anatase HfO2 (space group I41/amd)
functional: DFT-LDA
remark: doubtful: it includes the strain energy of another functional's geometry
ΔE vs. fluorite phase: 16.02 meV/atom